First-principles data

- wurtzite GaN, complex of the F interstitial and a Li substitutional on Ga, charge -2, spin 1/2, about Cs symmetry, nucleus: Ga with 4 N at 1.88 to 1.97 Å, 1.88 Å from the atom with the most spin: DD-PBE0 on HSE06 geometries (remark: the isotropic part lacks core polarization) A_iso(⁶⁹Ga) -95.5 MHz, Ga-69 dipolar hyperfine constant A_dip (A∥ = A_iso + 2A_dip) 2.41 MHz